| Compound | Symmetry | System | Method | Remark | Result |
|---|---|---|---|---|---|
| amorphous MoO3 with 4.1 OH per nm² (a model of molybdenum's native oxide) | - | reaction Hacac → acac* + H* (by O-H scission; Hacac = acetylacetone (enol)), 1.46 nm² cell | ωB97M-V//r2SCAN+rVV10 | r2SCAN+rVV10 missed its lab check on barriers; one patch of a glass that a learned potential made | transition-state energy relative to the separated reactants -0.49 eV |
| reaction Al(CH3CH(CH3)O)(CH3)2* → Al(CH3CH(CH3)O)(CH3)* + CH3* on Al-terminated γ-TiAl(110) | - | - | harmonic transition-state theory on optB88-vdW//rev-vdW-DF2 | the same calculation in rev-vdW-DF2 missed its lab check on barriers | log10 of the forward rate coefficient in s⁻¹ at 200 °C 12.6; log10 of the forward rate coefficient in s⁻¹ at 300 °C 12.6; log10 of the forward rate coefficient in s⁻¹ at 400 °C 12.6; log10(k_rev/s⁻¹) at 300 °C, per site at unit coverages 11.4; log10 of the reaction probability per gas-surface collision at 300 °C 0.0 |
| thermal atomic layer deposition of NbSi2 from NbF5 followed by SiH3Cl on the Si-terminated NbSi2(10-12) surface | - | doses: 10 Pa for 2 s then 100 Pa for 10 s, with 5 s purges | a mean-field microkinetic model on rev-vdW-DF2 (worse than guessing on published processes) | this model missed its lab check; some by-products' volatility is assumed; saturation is unsure, as dense layers rebuild the surface; self-limited growth | net Nb GPC at 100 °C 2.8 atoms/nm²; net Si GPC at 100 °C 4.7 atoms/nm² |
| oxygen vacancy with incorporated nitrogen near the interface between amorphous HfO2 and the amorphous In3GaZn2O8 beneath it | - | in the amorphous In3GaZn2O8, 6.4 Å away from interface 1 | HISS | one site in one model; a lower structure may be missing; includes a wider rearrangement of the stack; not checked against measurements | N binding energy at fixed charge state q = +2 (free-atom reference, positive = bound) 1.43 eV; binding energy of N relative to a free N atom (positive if bound), Fermi level at the VBM of amorphous In3GaZn2O8 3.00 eV; energy gain on capture of a free N atom (positive if bound), Fermi level at the centre of the a-In3GaZn2O8 gap 1.43 eV |
| hydroxylated monoclinic ZrO2 (-111) facet with 4.5 μ-OH groups per nm² | - | C atom (in C9H17N2O3Zr; bonded to H, O and 2 C; one of 2 alike) of the adsorbed product of the step O-Zr(C5H5)(NMe2)2* + O3 → O-Zr(NMe2)2(C5H5O3)* (earlier: ZrCp(NMe2)3 binds at O-H and loses NMe2 as HNMe2), adsorption density 0.75 nm⁻² | HSE06 ΔSCF on r2SCAN+rVV10 geometries | not checked against measurements; the product may have lower forms | core-level C 1s binding-energy shift (relative to C bonded to H, 2 C and Zr in gaseous ZrCp(NMe2)3) 1.25 eV |
| monoclinic hafnium oxide | #14 | Si_Hf, spin magnetic moments of 1 and 0 μB in charge states -1 and -2, respectively | HISS | the host also self-traps holes; such values missed their lab check | vertical emission energy for radiative hole capture at charge state -2 4.44 eV |
| the gas-phase dissociative electron attachment e⁻ + SiH2 → SiH⁻ + H | - | - | CCSD(T)//ωB97X-D3(BJ) | not checked against measurements | thermodynamic energy threshold E_thr at 0 K 2.00 eV |
| two-atom system of uncharged Fe and Lu in free space | - | energies in the center-of-mass system, collision at zero impact parameter, lowest state found | scalar-relativistic ωB97M-V | not checked against measurements | r_min(E = 1 eV) 1.844 Å; r_min(E = 3 eV) 1.680 Å; r_min(E = 10 eV) 1.463 Å; r_min(E = 30 eV) 1.260 Å; r_min(E = 100 eV) 1.032 Å; r_min(E = 300 eV) 0.832 Å |
| process e⁻ + CF3CH2 → CF3⁻ + CH2 (DEA, gas phase) | - | parent molecule: 2,2,2-trifluoroethyl radical | B2GP-PLYP-D3(BJ)//ωB97X-D3(BJ) | not checked against measurements | thermodynamic energy threshold E_thr at 0 K 2.86 eV |
| L11 PtCu | #166 | - | DFT-r2SCAN | not checked against measurements | total EPC strength λ 0.163; λ_tr (∥ a) 0.177; transport electron-phonon coupling constant λ_tr along c 0.111; ω_log 15.1 meV |
| gas-phase ion-pair formation e⁻ + SiMe3(OPh) → SiMe3⁺ + OPh⁻ + e⁻ | - | - | B2GP-PLYP-D3(BJ)//ωB97X-D3(BJ) | not checked against measurements | thermodynamic energy threshold E_thr at 0 K 8.28 eV |
| atomic F adsorbed on Si/Ti-terminated C54-TiSi2(131) (axes a < b < c) | - | - | rev-vdW-DF2 | - | adsorption-induced change in zero-point energy 0.05 eV; net adsorbate charge (Bader partitioning of the electron density) -0.65 e; ΔWF on adsorption, 1.11 nm² per adsorbate 0.50 eV; maximum harmonic vibrational wavenumber of the adsorbate 565 cm^-1 |
| Ca-alloyed SrTiO3 perovskite with 4 Ca on the Sr sublattice per 8 formula units | - | one quasi-random cell, (001) film at -2% biaxial strain, space group P42mc | r2SCAN+rVV10 | not checked against measurements; for one orientation of the dopants | Ca effective coordination number 8.6; maximum Ca displacement from the ideal position 0.58 Å; average Ti bond length 1.912 Å; minimum bond length around Ti 1.815 Å; Ti effective coordination number 5.3; maximum Ti displacement from the ideal position 0.23 Å |
| GeSi3 | P-4m2 | Mo on Ge's site, an ordered alloy | DFT-HSE06 | a charge may not be stable; this method missed its lab check | upper limit of the stable charge-state range 0.00 e; lowest value of q among the stable charge states -1 e |
| bcc W(110) / one sheet of 2H-TaS2 / bcc W(110) junction | - | listed from the bottom up, matched at 11:8:11 surface cells, strained by up to 2%, each crystal's close-packed rows turned from the last one's by 11° then 11°, taking the sheet's zigzag rows | r2SCAN + Landauer transport | this method missed its lab check on sharp joins of pure metals; an idealized interface | ASR (area-specific resistance) 8.53 fΩ m²; mean electron reflection probability 87.5 %; Landauer conductance per unit cross-sectional area 0.1027 ×10¹⁵ S/m² |
| clean Co(0001) | - | reaction C4H9S* → C4H9* + S* at a full inhibitor layer of butanethiol (bound by BuSH → C4H9S* + ½ H2; 6.1 per nm²), 1.47 nm² of surface per supercell | transition-state theory on rev-vdW-DF2//r2SCAN+rVV10 | r2SCAN+rVV10 missed its lab check on layers' densities and losses; other bonds change too | Arrhenius activation energy of the forward reaction at 250 °C 0.89 eV; log10 k_fwd (k_fwd in s⁻¹) at 250 °C 4.6; log10(r_fwd / s⁻¹) per site at 250 °C, reverse reaction neglected 4.6 |
| H-transfer step from adsorbed CH2C(C)O to the Mo(111) surface, CH2C(C)O* → CHC(C)O* + H* | - | - | harmonic transition-state theory on RPBE//rev-vdW-DF2 | - | log10 of the forward rate coefficient in s⁻¹ at 200 °C 2.9; log10 of the forward rate coefficient in s⁻¹ at 300 °C 4.7; log10 of the forward rate coefficient in s⁻¹ at 400 °C 5.9; log10(k_rev/s⁻¹) at 300 °C, per site at unit coverages 3.5 |
| gas-phase dissociative ionization e⁻ + MgCpH → MgH + Cp⁺ + 2 e⁻ | - | - | B2GP-PLYP-D3(BJ)//ωB97X-D3(BJ) | not checked against measurements | thermodynamic energy threshold E_thr at 0 K 11.88 eV |
| N interstitial at the asymmetric 70° (10 -6 -4 1)/(8 -6 -2 -9) grain boundary in hcp Ru | - | site no. 3 of 130 in order of increasing energy from a machine-learning potential, 0.99 solutes per nm² | RPBE | not checked against measurements | binding energy relative to the solute's most stable bulk Ru site, negative when bound -1.87 eV |
| amorphous gallium-zinc oxide (1:5 Ga:Zn) | - | Zn atom (neighbours O at 1.87 and 1.89 Å; nearest metal Zn at 2.64 Å; 1.74 Å from the defect) with the most spin in its sphere at an O vacancy (charge +1; the missing O was bonded to 4 Zn; nearest metals Zn at 1.7 Å, Zn at 1.9 Å, Zn at 2.1 Å, Zn at 2.5 Å and Zn at 3.4 Å) | DFT-r2SCAN | not checked against measurements; a learned potential made the glass; the isotropic part lacks core polarization; this form is never the stable one in HSE06 | isotropic part of the ⁶⁷Zn hyperfine interaction 207 MHz; smallest-magnitude principal component of the zinc-67 hyperfine interaction 195 MHz; principal ⁶⁷Zn hyperfine coupling constant of intermediate magnitude 202 MHz; ⁶⁷Zn HFC tensor principal value of greatest magnitude 225 MHz |
| free-standing monolayer h-BN with a four-atom hole (one N and its three neighbours) whose 6 rim atoms each carry one H, plus one adsorbed Cr atom | - | - | HSE06+rVV10 on r2SCAN+rVV10 geometries | the same calculation in r2SCAN+rVV10 missed its lab check | binding energy at the global-minimum site with respect to the free atom, positive if bound 0.23 eV; energy at the top of the pass-through barrier, relative to the atom far from the sheet 0.98 eV; energy change from an adatom on the pristine sheet to the most stable site -0.04 eV; energy of the penetration transition state referenced to the adatom on the pristine sheet 1.17 eV |
| amorphous indium-zinc oxide (5:1 In:Zn) | - | O atom (bonded to 3 In and 1 Zn; 3.29 Å from the defect) at an O vacancy (charge +2; the missing O was bonded to 4 In; nearest metals In at 2.1 Å, In at 2.2 Å, In at 2.3 Å, In at 2.3 Å and In at 3.4 Å) | DFT-r2SCAN | such values missed their lab check; a learned potential made the glass; includes a lasting rearrangement of the glass; the sign means little, as η is near 1 | NQCC C_Q for ¹⁷O -0.87 MHz; quadrupolar asymmetry parameter η_Q 0.93 |
| GaAs (gallium arsenide) | - | Te_As, q = +1, n_def = 1 × 10²⁰ cm⁻³, no scattering by free carriers | r2SCAN + T-matrix and Boltzmann transport | this method missed its lab check on dopants that give free carriers; the defect's scattering is probably a little low | lattice thermal conductivity at 300 K with a boundary scattering length of 20 nm 6.23 W/mK; lattice thermal conductivity at 300 K with a boundary scattering length of 100 nm 13.1 W/mK; lattice thermal conductivity at 300 K with a boundary scattering length of 1000 nm 23.3 W/mK |
| Al migration along the Σ5 (210)[001] symmetric tilt grain boundary in fcc Cu | - | - | RPBE | the same calculation in r2SCAN missed its lab check | Q along [001] (formation + migration) 0.68 eV; Q along [1-20] (formation + migration) 0.68 eV; activation energy difference relative to bulk diffusion, along the easiest direction -0.96 eV; activation enthalpy of s·δ·D_gb relative to volume diffusion, lowest-energy direction -1.05 eV |
| β-Si3N4 | P63/m | S on N's site, on the N site with 3 Si neighbours at a mean 1.73 Å, net spin 1 μB at charge 0 and 0 μB at charge -1 | DD-r2SCAN + one-dimensional multiphonon theory with HSE06 coupling | one charge is never the lowest (negative U); such values missed their lab check badly, and real capture can be far faster | direct multiphonon electron capture cross-section at 300 K, charge state 0 1.5e-17 cm² |
| gas-phase abstraction Rh(cod)Cp + OH → Rh(cyclo[CH2CH2CHCHCH2CHCHCH])Cp + H2O | - | cod: 1,5-cyclooctadiene | ωB97M-V//ωB97X-D3(BJ) | this method missed its lab check on transition metals' reaction enthalpies | ΔH of reaction at 298 K -118.5 kJ/mol; molar Gibbs energy change on reaction at 100 °C and a pressure of 1 bar -124.6 kJ/mol; molar Gibbs energy change on reaction at 200 °C and a pressure of 1 bar -126.4 kJ/mol; molar Gibbs energy change on reaction at 300 °C and a pressure of 1 bar -128.2 kJ/mol; molar Gibbs energy change on reaction at 400 °C and a pressure of 1 bar -130.1 kJ/mol |
| polar orthorhombic (Pca21) ZrO2 with Ti on 18.8% of the cation sites | - | stress-free, one quasi-random Zr26Ti6O64 cell, single domain, axis 1 the long one and 3 along the polarization as counted from fluorite | r2SCAN+rVV10 | not checked against measurements | C44 74 GPa; C55 49 GPa; C66 104 GPa |
| H-transfer step from adsorbed CH3C(CH3)NH2 to the Rh(111) surface, CH3C(CH3)NH2* → CH3C(CH3)NH* + H* | - | - | r2SCAN+rVV10//rev-vdW-DF2 | the same calculation in rev-vdW-DF2 missed its lab check; the slab's lower magnetic state isn't used | barrier height from the adsorbed reactant to the transition state 1.23 eV |
| HCHO on amorphous SiO2 with 4.1 OH/nm² | - | coverage 0.69 per nm², reacted: its O on 1 Si, its C on 1 O, inserted into a surface bond, and in the surface 1 Si-O bond opened | rev-vdW-DF2//r2SCAN+rVV10 | the same calculation in r2SCAN+rVV10 missed its lab check; one small patch, and a learned potential made the glass; the surface is metastable, as it has a lower form; other products may be lower | reactive adsorption energy E_ads vs. gas-phase adsorbate (more negative = stronger binding) -1.49 eV |
| GeHFCl + H⁺ dissociation channel of isolated GeH2FCl⁺ | - | - | ωB97M-V//ωB97X-D3(BJ) | not checked against measurements | reaction energy for dissociation at 0 K 5.42 eV |
| third transition state in the aqueous cleavage of the Si-Si bond of SiH2(OH)-SiH(SiH3)2 (a cluster model of silicon) by HF2⁻ | - | 3 further explicit waters, etchant at 1 mol/L, associative path; at this point: H transfer | ωB97M-V/SMD//B3LYP-D4 | - | intrinsic atomic orbital partial charge on the central silicon atom 1.43 e; leaving-silicon IAO charge -0.26 e |
| gas-phase dissociation InF3(thf) → InF3 + THF | - | thf: tetrahydrofuran | PBE0-D3(BJ)//ωB97X-D3(BJ) | not checked against measurements | D_0 1.28 eV |